Computed values

Formula	System	Theory	Remark	Result
unsupported (111) nanosheet comprising 10 cationic layers of orthorhombic Pca21-HfO₂	polar axis c, with 1 × (F⁻ added on the positive face and O replaced by F on the negative face) per 45 Å² cell	LDA on r2SCAN+rVV10 geometries	not checked against measurements	surface formation energy (mean of both faces, relative to the crystal and free HF and H2O at 0 K) 1.04 J/m^2; relative energy (references: monoclinic P21/c bulk, free HF and free H₂O, 0 K) 194.4 meV per cation; polymorph energy of the bulk from which the slab was cut, measured from the monoclinic (P21/c) bulk 48.6 meV per cation; energy change relative to the clean slab per surface charge pair added, with HF uptake and H₂O release (negative if favourable) -4.616 eV; vacuum level (VL) offset of the +P face with respect to the −P face 0.83 eV
free-standing ZrO₂ slab (parent phase: tetragonal P42/nmc, orientation: (110), cation layers: 6)	indexed on a 3.6 × 3.6 × 5.2 Å cell, with 1 HCl taken up on each face per 26 Å² cell	LDA on r2SCAN+rVV10 geometries	not checked against measurements; it may have no barrier to the lower form; only metastable	surface formation energy (mean of both faces, relative to the crystal and free HCl at 0 K) 0.76 J/m^2; excess energy over the bulk monoclinic (P21/c) polymorph and free HCl molecules at 0 K 264.0 meV per cation
free-standing α-PbO₂-type (Pbcn) GeO₂(100) slab with 6 cation layers	indexed on a 4.3 × 5.3 × 4.8 Å cell, with 3 H2O taken up on each face per 25 Å² cell	PBEsol on r2SCAN+rVV10 geometries	the same calculation in r2SCAN+rVV10 missed its lab check	surface formation energy (mean of both faces, relative to the crystal and free H2O at 0 K) -0.81 J/m^2; energy of adsorption on the initially bare film, per H₂O (negative when energetically favoured) -1.292 eV
free-standing (100) slab of nonpolar orthorhombic (Pbcn) Hf₀.₅Zr₀.₅O₂ with 6 cation layers	indexed on a 4.9 × 5.7 × 5.2 Å cell, Hf and Zr in alternate planes, at -3% biaxial strain, bare	one-shot HSE06 on r2SCAN+rVV10 orbitals and geometries	not checked against measurements; it may have no barrier to the lower form; only metastable	surface formation energy (mean of both faces, relative to the equally strained crystal) 2.02 J/m^2; total energy referenced to the zero-strain bulk monoclinic phase (space group P21/c) 715.4 meV per cation